formula  symmetry  case  theory  result
NbBiCl  P3m1  -  rev-vdW-DF2  mean density of states in a window of roughly ±0.2 eV centred on EF 0.578 states/eV per atom; mean magnitude of the group velocity on the Fermi surface 4.207 10⁵ m/s
PbInTe2  R-3m  (11-20) surface plane, 6.8 Å film  GGA-PBE  mean nearest-neighbour distance 3.092 Å; distance between the top and bottom atomic planes of the slab 4.370 Å; minimum nearest-neighbour distance 3.011 Å
anatase-type SnO2  -  (110) surface plane, 5.7 Å film  CHGNet 0.3.0 (machine-learned potential)  surface energy γ 0.94 J m-2
B1 ScN  -  neutral interstitial O atom (O_i), 32-atom cell, N-rich  MACE-MPA-0 (machine-learned potential)  defect formation energy 1.14 eV
TiPtSe2Te2  -  Cl substituting for Te (next to 3 Ti) in a sheet, 1 in 8  r²SCAN  substitution energy E_sub -1.09 eV
Ca3ZnF8  Pm-3m  -  r²SCAN  directional harmonic mean hole mass ⟨1/mh*⟩⁻¹ 3.049 m₀
Ta3Hf2  C2/m  (001) surface plane, 8.7 Å film  MACE-MPA-0 (machine-learned potential)  surface energy γ 2.12 J m-2
RuNi  P4/mmm  (110) surface, 7.3 Å film  r²SCAN  mean nearest-neighbour distance 2.484 Å; distance between the top and bottom atomic planes of the slab 5.331 Å; minimum nearest-neighbour distance 2.466 Å